r2SCAN run on TiTaSbO6 (P-1, triclinic) finished: B_0 = 120 GPa
r2SCANh run on Ag2HgSnTeSe3 (Cm, monoclinic) finished: magnetic moment = 0.0 μB/atom
r2SCAN run on Sc6Fe2Cd intermetallic (Immm, orthorhombic) finished: mass per unit volume = 4.36 g/cm³, energy relative to the most stable decomposition products = 52 meV atom⁻¹, energy of cohesion = 3.92 eV per atom, electronic density of states at the Fermi level N(E_F) = 1.02 per eV per atom
r2SCAN+rVV10 run on ZrNbO4 (zirconium niobium oxide) (C2/m, monoclinic) finished: E_f = -3.3 eV per atom